[r2SCAN] β-silicon nitride in No. 176, (P(Si) + H(i)) complex, charge 0, Cs symmetry, atom: the defect's H, with 1 N as neighbours: H···A distance (A = nearest acceptor faced by N–H, here N) = 2.25 Å, N···N distance to the nearest acceptor that the N–H bond points toward = 2.97 Å, N–H···N bond angle for the closest acceptor that N–H points towards = 127 deg
[r2SCAN] wurtzite GaN in P63mc, interstitial H next to interstitial N, charge +1, C1 symmetry: H···A distance (A = nearest acceptor faced by the defect H, here N) = 2.072 Å, N-H bond distance at the defect site = 1.032 Å, net spin magnetic moment = 1 Bohr magnetons